Computed values

- BiBaNa in #216: DFT (r2SCAN) (remark: doubtful) hole effective mass (harmonic mean over directions) 1.019 m_e
- PdNaO$_6$Br in #149: mBEEF (remark: doubtful) hole effective mass (harmonic mean over directions) 5.685 m_e
- Al5BiAs2Se3 in Pmm2: HSE12s+SOC hole effective mass (harmonic mean over directions) 0.262 m_e, alloy formation enthalpy from the Pmm2 parent compounds Al$_5$As$_3$Se$_3$ and Al$_5$Bi$_3$Se$_3$ 19.13 meV per atom
- TeAsCl in #186: r²SCAN+rVV10 hole effective mass (harmonic mean over directions) 0.806 m_e
- Sr$_2$ZnSbBi in #36: DFT-PBEsol (remark: doubtful: the gap is so narrow that the bands may be inverted) hole effective mass (harmonic mean over directions) 0.127 m_e
- Sn$_2$Mg$_3$Se$_5$ in #166: DFT (r2SCAN) hole effective mass (harmonic mean over directions) 0.320 m_e
- Cs4H4Se3S in Cm: DFT (r2SCAN) hole effective mass (harmonic mean over directions) 1.172 m_e, largest normal-mode wavenumber at the simulation cell's Brillouin-zone center 2658 1/cm, alloy formation enthalpy from the P21/m parent compounds CsHS and CsHSe 1.541 meV per atom
- Ag$_2$Pt$_3$PdS$_6$ in #12: LMBJ (remark: doubtful) hole effective mass (harmonic mean over directions) 1.628 m_e
- KRbCs$_2$ClF$_3$ in #6: DFT-PBEsol (remark: doubtful) hole effective mass (harmonic mean over directions) 2.690 m_e
- Ba$_4$OSe$_3$ in #166: DFT (r2SCAN) hole effective mass (harmonic mean over directions) 0.594 m_e
- Ag8SF6 in R-3: DFT (r2SCAN) hole effective mass (harmonic mean over directions) 1.229 m_e
- Ag$_2$SrSiS$_4$ in #23: optB88-vdW hole effective mass (harmonic mean over directions) 0.428 m_e
- AgLi$_3$Ba$_4$Sb$_4$ in #44: DFT-PBEsol hole effective mass (harmonic mean over directions) 0.204 m_e, VRH shear modulus G 26.06 GPa, Young's modulus (Voigt–Reuss–Hill average) 62.91 GPa, isotropic Poisson ratio (VRH) 0.207, longitudinal sound speed in the polycrystalline material 3.655 km/s
- Ca2HfSnO6 in C2/m: DFT-PBEsol (remark: doubtful) hole effective mass (harmonic mean over directions) 2.377 m_e
- KNa2VO4 in I-42m: DFT-PBEsol (remark: doubtful) hole effective mass (harmonic mean over directions) 3.523 m_e
- ordered Al$_{1.5}$Ga$_{0.5}$S$_2$Te in #8: MS1 hole effective mass (harmonic mean over directions) 1.845 m_e, alloy formation enthalpy from the I41md parent compounds Ga$_2$S$_2$Te and Al$_2$S$_2$Te -0.915 meV per atom
- K2Lu4TaNbO12 in Cm: BEEF-vdW (remark: doubtful) hole effective mass (harmonic mean over directions) 2.214 m_e
- KBeP in P63/mmc: LMBJ hole effective mass (harmonic mean over directions) 0.518 m_e
- ordered Al$_2$Se$_{2.5}$S$_{0.5}$ in #1: DFT-PBEsol hole effective mass (harmonic mean over directions) 1.069 m_e, VRH shear modulus G 21.80 GPa, Young's modulus (Voigt–Reuss–Hill average) 53.48 GPa, largest normal-mode wavenumber at the simulation cell's Brillouin-zone center 421.8 1/cm, alloy formation enthalpy from the Cc parent compounds Al$_2$Se$_3$ and Al$_2$S$_3$ 3.936 meV per atom, isotropic Poisson ratio (VRH) 0.226
- In$_2$Ba$_3$As$_4$ in #15: HLE17 hole effective mass (harmonic mean over directions) 0.429 m_e
- calcite-type MgCO$_3$: DFT (LDA) hole effective mass (harmonic mean over directions) 2.837 m_e
- PtSn$_2$S$_4$Se$_2$ in #156: MVS hole effective mass (harmonic mean over directions) 1.313 m_e
- V$_2$HgO$_6$ in #12: MS2 (remark: doubtful) hole effective mass (harmonic mean over directions) 2.332 m_e
- CdK$_2$Cs$_2$P$_2$ in #166: SCAN hole effective mass (harmonic mean over directions) 1.470 m_e
- In$_2$BaS$_2$Se$_2$ in #66: DFT (LDA) hole effective mass (harmonic mean over directions) 0.625 m_e
- Cd2ZnHgTe4 in Pm: DFT (LDA) hole effective mass (harmonic mean over directions) 0.091 m_e
- S1 Se1 Te1 Zn3 in Imm2: MVS hole effective mass (harmonic mean over directions) 0.373 m_e
- AgNa$_2$K$_3$Te$_3$ in #38: DFT-PBEsol hole effective mass (harmonic mean over directions) 0.420 m_e
- ZnSrGeS$_4$ in #82: vdW-DF-cx hole effective mass (harmonic mean over directions) 0.936 m_e
- PbGe$_2$Br$_6$ in #12: rVV10 (remark: doubtful) hole effective mass (harmonic mean over directions) 1.169 m_e
- ZnLaMg$_2$P$_3$ in #194: BEEF-vdW hole effective mass (harmonic mean over directions) 0.261 m_e, VRH shear modulus G 35.45 GPa, Young's modulus (Voigt–Reuss–Hill average) 89.56 GPa, elastic stiffness coefficient c$_{11}$ 128.3 GPa, elastic stiffness coefficient c$_{12}$ 38.31 GPa
- ordered Sn$_{0.25}$Ge$_{0.75}$S$_{0.25}$Te$_{0.75}$ in #6: optB88-vdW (remark: doubtful: the gap is so narrow that the bands may be inverted) hole effective mass (harmonic mean over directions) 0.161 m_e